We ran r2SCAN+rVV10//rev-vdW-DF2 on the reaction Ti(CH3)(Cp)* → Ti(CH3)* + (Cp)* on Si-terminated C49-TiSi2(021) (axes a < c < b) (remark: the same calculation in rev-vdW-DF2 missed its lab check; a much lower path may exist; DFT didn't follow the whole path) and found that its E_TS − E_IS, with the adsorbed reactant as initial state is 1.80 eV.

We ran r²SCAN on the Σ53 (6-41)[11-2] symmetric tilt grain boundary in bcc Mo and found that its largest interstitial site radius, taken to the nearest atomic centre rather than the atom's surface is 2.22 angstrom.

When polar o-HfO2 with 18.8% of the cations replaced by Al and 4.69% of the O sites left vacant as compensation (fully relaxed, one Hf26Al6O61 special quasirandom structure (SQS), single-domain, x_1 along the long axis and x_3 along P, with P referenced to fluorite) is calculated with LDA (remark: not checked against measurements; the polar phase is strongly distorted), the stiffness coefficient C11 is 295 GPa, the stiffness coefficient C22 is 378 GPa, the stiffness coefficient C33 is 357 GPa, the stiffness coefficient C23 is 130 GPa, the stiffness coefficient C13 is 86 GPa and the stiffness coefficient C12 is 122 GPa.

When one W atom on free-standing monolayer 1H-WS2 with a vacancy of one W and three of its S neighbours (cut from the upper face) (at the site where it settles coming from above, 77 atoms per repeat unit of the sheet) is calculated with HSE06+rVV10 on r2SCAN+rVV10 geometries, the highest occupied level relative to vacuum on the atom side is -5.75 eV and the bottom empty electronic level, measured from the vacuum level on the side where the atom sits is -5.03 eV.

We ran rev-vdW-DF2 on r2SCAN+rVV10 geometries on one Al atom on free-standing monolayer 1H-MoSe2 with two Se vacancies, one in each face and as close as they can be (remark: not checked against measurements) and found that its trans-sheet penetration energy barrier measured from the as-landed position is 1.65 eV and its activation energy for penetration of the sheet from its lowest-energy site is 1.51 eV.

We ran r2SCAN on r2SCAN+rVV10 geometries on a surface Ru atom (bonded to 9 Ru, and to F of the adsorbate; 1.2 Å below the adsorbate-free surface's top heavy atom) beside intact adsorbed BF3 on Ru(0001), with a quarter layer of O in hcp hollows (2×2) (coverage 0.99 per nm²) and found that its ground-state QTAIM charge of Ru is 0.16 e and its Ru Bader charge (core-hole state, incl. hole charge) is -0.13 e.

We ran r²SCAN on an H atom (of a hydroxyl; nearest O at 0.993 and 1.71 Å; its O has Ga at 1.97 Å (which has 4 O), In at 2.23 Å (5 O), In at 2.58 Å (6 O)) at interstitial H (charge -1; as a hydroxyl; nearest metals Ga at 2.3 Å, Ga at 2.5 Å, In at 2.7 Å, In at 2.9 Å and Ga at 2.9 Å) in amorphous InGaZnO4 cooled from the melt at 3 K/ps (remark: such values missed their lab check, which had only other elements; a learned potential made the glass; it may ionize in a larger cell; metals trap two of the electrons, and in HSE06 such forms are almost never as stable as charge +1; includes a lasting rearrangement of the glass) and found that its quadrupolar coupling C_Q(²H) is 0.214 MHz and its EFG asymmetry parameter η is 0.08.

We ran LDA on r2SCAN+rVV10 geometries on the (100) 180° domain wall in tetragonal PbTi0.583Zr0.417O3 (180-site random alloy, single realization) (remark: not checked against measurements; the path didn't fully converge; may not be converged with the cell's length) and found that its mean areal energy barrier for flat-wall motion over one step is 54 mJ/m².

When a regular B-N bond near the interface of h-BN on monolayer WSe2 (1.9 Å into the h-BN from interface 1, total charge 0, reaction: among the atoms of B-N + H2, a step that breaks H-H and forms B-H and N-H) is calculated with HSE06+D3(BJ) (remark: one path at one site in one model; may include a change elsewhere in the stack; not checked against measurements), the reaction energy is 1.30 eV.

When the aqueous conversion of [WO2(H3SiO4)(OH)(H2O)2] (distorted octahedral, singlet, ligand bound by 1 O, protonated at O ×3) to [WO2(H3SiO4)(OH)(H2O)] (trigonal bipyramidal, singlet, ligand bound by 1 O, protonated at O ×3) (balanced by liquid water; ligand, in any protonation state: silicate) is calculated with ωB97M-V/SMD//B3LYP-D4 with no outer waters (remark: not checked against measurements), the standard free energy change ΔG° at 25 °C is 13.2 kJ mol⁻¹.

We ran LAK on r2SCAN geometries on an O atom (bonded to 1 In and 2 Ga; 2.86 Å from the defect) at interstitial H (charge -1; as a hydroxyl; nearest metals Ga at 2.4 Å, Zn at 2.7 Å, Ga at 2.8 Å, Zn at 2.8 Å and Zn at 3.0 Å) in amorphous In-Ga-Zn-O (In:Ga:Zn = 3:1:1) (remark: such values missed their lab check; a learned potential made the glass; it may ionize in a larger cell; metals trap two of the electrons, and in HSE06 such forms are almost never as stable as charge +1; includes a lasting rearrangement of the glass) and found that its ¹⁷O QCC (C_Q) is 5.28 MHz.

We ran r2SCAN-D4//ωB97X-D3(BJ) on gaseous Cu(acac)(CNMe) (name: (acetylacetonato)(methyl isocyanide)copper) (remark: not checked against measurements; the ion is at best metastable) and found that its VDE (anion) is 0.90 eV.

We ran scalar-relativistic CCSD(T) on an isolated neutral Pd–Ir atom pair (state: lowest found, energy reference: free atoms) (remark: not checked against measurements) and found that its pair interaction energy at an interatomic distance of 0.4 Å is 7940.6 eV and its pair interaction energy at an interatomic distance of 1 Å is 254.7 eV.

We ran PBEsol on Ca-doped polar orthorhombic (Pca2_1) ZrO2 with Ca on 3.12% of cation sites, compensating vacancies on 1.56% and uncompensated vacancies on 3.12% of the O sites (fully relaxed, one Zr31CaO61 special quasirandom structure (SQS), single-domain, x_1 along the long axis and x_3 along P, with P referenced to fluorite) (remark: not checked against measurements) and found that its piezoelectric strain constant d33 is -4.1 pm/V, its piezoelectric strain constant d31 is 0.0 pm/V, its piezoelectric strain constant d32 is -3.2 pm/V, its piezoelectric strain constant d15 is -1.7 pm/V, its piezoelectric strain constant d24 is 9.9 pm/V and its d33,f piezo coefficient of a clamped thin film (c-axis direction) is -5.24 pm/V.

We ran HSE06-D3(BJ)//r2SCAN+rVV10 with a CCSD(T) cluster correction on the etch step (*Si)2Si(OH)2 + H2O(g) + NH3(g) → (*Si)Si(OH)3 + *SiH + NH3(g) (H2O breaking the Si-Si back bond, with NH3 as the proton's relay; once the site has reacted with 1 H2O) on Si(111) with one H on each top Si atom (cell area 1.15 nm²) (remark: not checked against measurements) and found that its pre-reaction coadsorption energy of both molecules, negative when bound is -0.89 eV, its overall reaction energy, separated reactants to separated products is -0.79 eV, its reaction energy from the separated reactants to the adsorbed products, before desorption is -1.31 eV and its E_des(product) is 0.52 eV.

We ran TASK on r2SCAN geometries on 4H-SiC (P63mc) with Sn on 6.25% of the C sites (3.0×10²¹ cm⁻³) (periodic array of neutral dopants, site beside 4 Si (hexagonal), at the undoped r2SCAN lattice, site symmetry 3m, no spin-orbit coupling) (remark: not checked against measurements; another form is close in energy, and other methods may prefer it; the doped cell is a semimetal) and found that its energy of the lowest VBM-derived level in the doped crystal relative to the undoped VBM is -0.343 eV, its spectral weight (SW) of the lowest of the levels split from the top of the valence band is 69 %, its doping-induced shift of the second-lowest VBM-derived level is 2.771 eV and its share of the valence-band-edge spectral weight in the second-lowest split level is 10 %.

When initially clean Ge(100)-p(2×2) with buckled dimers after adsorption of 1.6 Cl atoms per nm² (cell area 1.28 nm²) is calculated with r2SCAN+rVV10 (remark: this method missed its lab check on level shifts), the vacuum level shift relative to the unmodified surface, referenced to the electrostatic potential deep in the slab is 0.51 eV.

When the initial uptake of MoCl5 after the inhibitor aniline (100 Pa; a layer with a one-molecule gap in each cell wherever it stays) on bare Mo(110) versus methylated amorphous SiO2 (a model of SiOCH), with 2.8 Si-CH3 and 1.4 OH per nm² (precursor at 10 Pa) is calculated with transition-state theory on optB88-vdW//r2SCAN+rVV10 (no better than guessing on published processes) (remark: r2SCAN+rVV10 missed its lab check on sticking probabilities; first steps on ideal surfaces, not a film's selectivity; one patch of a glass that a learned potential made; the slab may have a lower form; this approach missed its lab check on selectivity; uptake on Mo(110) may be too high; uptake on SiOCH is rough), the base-10 logarithm of the uptake rate on Mo(110) relative to SiOCH at 250 °C is 2.3, the base-10 logarithm of the uptake rate on Mo(110) relative to SiOCH at 400 °C is 2.9 and the base-10 logarithm of the uptake rate on Mo(110) relative to SiOCH at 550 °C is 3.2.

When SiBr2 on Si-terminated tetragonal WSi2(112) is calculated with detailed balance with unit sticking on optB88-vdW//rev-vdW-DF2 (remark: the same calculation in rev-vdW-DF2 missed its lab check on binding energies), the lg(k_des/s⁻¹) at T = 200 °C is -5.8, the lg(k_des/s⁻¹) at T = 300 °C is -1.8 and the lg(k_des/s⁻¹) at T = 400 °C is 1.0.

When NiAl(110)/α-quartz SiO2(0001) CSL heterointerface (O-terminated SiO2) with interstitial F (1.74 nm² of interface per solute atom, surface cell ratio 15:8, relative rotation 30°, residual SiO2 strain 2.9% / 0.8%) is calculated with r²SCAN (remark: this method missed its lab check; an idealized interface, with no sites tried inside the SiO2; the partner has distorted; the fracture surfaces are metastable; the conductor would break within itself first; the bare oxygen-rich face may have a lower form), the ΔW_sep per solute atom (Rice-Wang), solute on the NiAl fracture surface, negative for embrittlement is -1.22 eV and the ΔW_sep (solute on the NiAl fracture surface) is -0.11 J/m².

We ran r²SCAN on SiGe:In (F-43m, N_In = 7.3×10²⁰ cm⁻³, 3.12% of Ge sites) (neutral dopants arranged periodically in an ordered alloy, fixed undoped r2SCAN cell, without spin-orbit interaction) (remark: not checked against measurements) and found that its band velocity at E_F normalised to the undoped value after correction for band folding by the dopant array is 0.98, its unfolded-band spectral weight at k_F is 81 %, its In band character at E_F is 7.3 % and its host band weight on the substitution site before doping (at the Fermi surface) is 1.9 %.

We ran ωB97X-D3(BJ) on the gas-phase reaction between MoOF4 and HI yielding the addition product Mo(OH)F4I and found that its Δ_rS(298 K, 1 bar) is -129.1 J/(mol K) and its ΔZPE of reaction is 13.6 kJ mol⁻¹.

We ran r²SCAN on Ga segregated at the Σ5 (210)[001] symmetric tilt grain boundary in fcc Al (most compressed Al substitutional site, solute coverage 1/0.89 nm⁻²) (remark: this method missed its lab check) and found that its E_seg vs. substitutional solute in bulk Al (E_seg < 0: segregation favored) is -0.01 eV.

When a free-standing (001) film of 6 cation layers cut from tetragonal (P42/nmc) HfO2 (indexed on a 3.6 × 3.6 × 5.2 Å cell, with 1 HF taken up on each face per 25 Å² cell) is calculated with r2SCAN+rVV10 (remark: not checked against measurements; the film left that phase as it relaxed, and what it became depends on the search; sensitive to the arrangement of H), the cation Bader charge averaged over cation layer 1 (layer 1 at the face with the higher vacuum level) is 2.65 e, the cation Bader charge averaged over cation layer 2 (layer 1 at the face with the higher vacuum level) is 2.65 e, the cation Bader charge averaged over cation layer 3 (layer 1 at the face with the higher vacuum level) is 2.65 e, the cation Bader charge averaged over cation layer 4 (layer 1 at the face with the higher vacuum level) is 2.65 e, the cation Bader charge averaged over cation layer 5 (layer 1 at the face with the higher vacuum level) is 2.65 e and the cation Bader charge averaged over cation layer 6 (layer 1 at the face with the higher vacuum level) is 2.65 e.